DFT results

Q: What does PBEsol give for CoPdSi (P4/nmm)?
A: The D(E) averaged from about 0.2 eV below to about 0.2 eV above EF is 0.744 states/eV per atom, the GH is 73.22 GPa, the Young's modulus (Voigt–Reuss–Hill average) is 197.1 GPa, the C11 is 270.5 GPa, the C12 is 169.8 GPa and the C13 is 179.2 GPa.

Task: estimate the r2SCAN result for the Pt_Cu defect in Cu₃Fe₄LuO₁₂ (#204) (substituted fraction x = 1/6) (remark: doubtful).
Answer: D(E) averaged from about 0.4 eV below to about 0.4 eV above EF 0.261 states/eV per atom, spin polarization near EF 21.76 %, total magnetization of the cell 29.08 Bohr magnetons and maximum site-projected spin moment 3.523 Bohr magnetons

Q: What does HSE06 give for the FeMnS₃(010) surface (#11) (11.3 Å thick film)?
A: The D(E) averaged from about 0.2 eV below to about 0.2 eV above EF is 0.181 states/eV per atom, the spin polarization near EF is 99.12 % and the maximum site-projected spin moment is 3.471 Bohr magnetons.

Q: What does PBEsol give for the NiMgN(110) surface (#123) (8.8 Å thick film)?
A: The D(E) averaged from about 0.2 eV below to about 0.2 eV above EF is 0.588 states/eV per atom, the spin polarization near EF is -1.63 % and the maximum site-projected spin moment is 0.145 Bohr magnetons.

Task: estimate the r2SCAN result for the neutral Pdᵢ defect in Ag₁₅Pd (#187) (silver-rich, 32 atoms/cell) (remark: doubtful).
Answer: defect formation energy 3.4 eV

Task: estimate the TM result for the InCuAgMg(110) surface (#216) (9.2 Å thick film) (remark: doubtful).
Answer: D(E) averaged from about 0.2 eV below to about 0.2 eV above EF 0.287 states/eV per atom

Task: estimate the r²SCAN+SOC result for Al₅Cu₇Zr (#8).
Answer: D(E) averaged from about 0.4 eV below to about 0.4 eV above EF 0.276 states/eV per atom

Q: What does WC give for GaIn₆As₂Sb₅ (#160) (remark: doubtful: it includes the strain energy of another functional's geometry)?
A: The E_form is -0.1 eV/atom.

Q: What does rev-vdW-DF2 give for Heusler GaNi₂Zr (#225)?
A: The D(E) averaged from about 0.2 eV below to about 0.2 eV above EF is 0.796 states/eV per atom and the mean Fermi speed is 3.254 10⁵ m/s.

Task: estimate the PBEsol result for Sc₅NO₅ (#12) (remark: without LO-TO splitting).
Answer: highest Γ-point phonon frequency 573 cm^-1

Task: estimate the PET-OMat-S (machine-learned potential) result for the neutral Pdᵢ defect in Pd₃Sb₂ (#72) (palladium-rich, 30 atoms/cell).
Answer: defect formation energy 0.5 eV

Task: estimate the PBEsol result for the ZnCaBaP₂(100) surface (#36) (8.3 Å thick film).
Answer: E_vac − E_CBM 2.6 eV

Task: estimate the r2SCAN result for the neutral Vac_Sb defect (site 1 of 5) in In₆AsSb₅ (#99) (24-atom supercell).
Answer: D(E) averaged from about 0.4 eV below to about 0.4 eV above EF 0.401 states/eV per atom

Task: estimate the PBEsol result for the Ga_Nb defect in rhombohedral potassium niobate (#160) (substituted fraction x = 1/9).
Answer: total magnetization of the cell 1.986 Bohr magnetons and maximum site-projected spin moment 0.095 Bohr magnetons

Q: What does HSE06 give for the MoSrF₆(110) surface (#87) (4.3 Å thick film)?
A: The net magnetization is 0.2 μB/atom.

Q: What does r2SCAN give for the V₄N₂PAs(112̄0) surface (#187) (4.5 Å thick film)?
A: The E_surf is 1.6 J/m^2.